Simulation summary

1. Cu₃Al₂Mo (C2): PET-OMat-S (machine-learned potential) (remark: doubtful: the cell and its end members may not have kept one structure) energy of mixing from MoAl5 and MoCu5 in the R32 structure -37.85 meV/atom